{"formula": "(001) Cu3 P2 Y1 surface", "sg": "C2/m", "case": "19.0 Å film", "xc": "HSEsol", "calculated band gap [eV]": 0.0}
{"formula": "Hf4 S10 Sn1", "sg": "C2/m", "case": "two-dimensional structure, 1 layer", "xc": "HSE06+D3", "calculated band gap [eV]": 1.9}